Ba₄Ta₂O₉ (P6₃/m), substitutional rhenium on the tantalum site (Re_Ta), site fraction 1/4 | r2SCAN meta-GGA | cell spin magnetic moment 2 Bohr magnetons